{"compound": "a-Al2O3/a-In3GaZn2O8 stack", "system": "O vacancy with added NH (charge +3; spin moment 1 μB; 1.0 Å into the amorphous In3GaZn2O8 from the interface; nearest its centre are H at 0.5 Å, N at 0.5 Å and O at 1.6 Å) in a stack", "method": "PBEsol on HSE06 geometries", "remark": "atoms' shifts narrowly missed their lab check; one small model of the interface; includes a wider rearrangement of the stack; atoms move off their sites", "initial-state O 1s binding-energy shift caused by the defect (one atom 1.6 Å from the defect's centre) [eV]": 2.94, "initial-state Ga 2p binding-energy shift caused by the defect (one atom 2.3 Å from the defect's centre) [eV]": 0.70, "initial-state O 1s binding-energy shift caused by the defect (one atom 2.4 Å from the defect's centre) [eV]": 0.74, "initial-state Zn 2p binding-energy shift caused by the defect (one atom 2.5 Å from the defect's centre) [eV]": 1.00, "initial-state O 1s binding-energy shift caused by the defect (one atom 2.7 Å from the defect's centre) [eV]": 0.45, "initial-state O 1s binding-energy shift caused by the defect (one atom 2.8 Å from the defect's centre) [eV]": -0.10}
{"compound": "CH3CCH2 on Cu(111)", "method": "r2SCAN+rVV10//rev-vdW-DF2", "remark": "the same calculation in rev-vdW-DF2 missed its lab check", "formation energy (against CH4(g) and H2(g)) [eV]": 3.50}
{"compound": "HfO2:Sr (Pca2₁, 3.12% cation-site substitution, 1.56% of O sites vacant for charge balance)", "system": "(001) film at -3% biaxial strain, one quasi-random Hf31SrO63 cell, single domain, axis 1 the long one and 3 along the polarization as counted from fluorite", "method": "r2SCAN+rVV10", "remark": "not checked against measurements", "piezoelectric constant e31 [C/m²]": -0.64, "piezoelectric constant e32 [C/m²]": -1.74, "piezoelectric constant e15 [C/m²]": 0.02, "piezoelectric constant e24 [C/m²]": 0.73}
{"compound": "polar orthorhombic (Pca21) HfO2 with Gd on 6.25% of the cation sites, Ce on 3.12% of the cation sites and compensating vacancies on 1.56% of the O sites", "system": "stress-free, one quasi-random Hf29Gd2CeO63 cell, single domain, axis 1 the long one and 3 along the polarization as counted from fluorite", "method": "DFT (r2SCAN)", "remark": "not checked against measurements", "elastic constant C44 [GPa]": 87, "elastic constant C55 [GPa]": 79, "elastic constant C66 [GPa]": 114}
{"compound": "monoclinic HfO2", "space_group": "P21/c", "system": "Co on Hf's site", "method": "DD-RSH-CAM", "remark": "this method missed its lab check on levels", "emission width at 300 K (electron capture at charge -1) [eV]": 0.75}
{"compound": "Mo–I bond cleavage in adsorbed MoI on Mo(111), leaving Mo* and I*", "method": "RPBE//rev-vdW-DF2", "remark": "this method puts whole depositions too far uphill", "reaction energy (each species adsorbed separately) [eV]": -0.13}
{"compound": "the reaction NH* + O* → OH* + N* on Co(0001)", "method": "harmonic transition-state theory on rev-vdW-DF2", "remark": "this method missed its lab check on barriers", "log10 of the forward rate constant in s⁻¹ (200 °C, per site at unit coverages)": -0.5, "log10 of the forward rate constant in s⁻¹ (300 °C, per site at unit coverages)": 1.9, "log10 of the forward rate constant in s⁻¹ (400 °C, per site at unit coverages)": 3.6, "log10 of the backward rate constant in s⁻¹ (300 °C, per site at unit coverages)": 4.8}
{"compound": "calcium–nickel neutral-atom pair in isolation", "system": "lowest electronic state found, classical scattering by the repulsive part of the potential, by centre-of-mass energy", "method": "scalar-relativistic CCSD(T)", "remark": "not checked against measurements", "momentum-transfer cross section (at 100 eV) [Å²]": 3.02, "momentum-transfer cross section (at 300 eV) [Å²]": 1.83, "momentum-transfer cross section (at 1000 eV) [Å²]": 0.998, "momentum-transfer cross section (at 3000 eV) [Å²]": 0.495}